optB88-vdW run on Nb₃Ta₅Se₄ (I4mm) (remark: doubtful: it includes the strain energy of another functional's geometry) finished: formation energy = -0.5 eV per atom